Calculated properties

At the DFT (PBEsol) level, PbTiBa2O6 [Amm2] shows an electron effective mass of 0.56 m_0. At the DFT (PBEsol) level, V2WTiO8 [Pm] (remark: doubtful: it includes the strain energy of another functional's geometry) shows a formation enthalpy of -2.50 eV atom⁻¹. According to PET-MAD-S 1.6+D3(BJ) (machine-learned potential), ZrHf2S3Se3 [P3m1] has a bulk modulus K of 33 GPa. At the DFT (PBE) level, ScInN2 [R-3m] shows a mass density of 6.367 g cm⁻³, an average nearest-neighbor distance of 2.291 angstrom, an a-axis length of 3.269 angstrom, a unit cell dimension c of 31.76 angstrom and a ⟨d⟩ from the In site to its 6 NNs of 2.338 angstrom.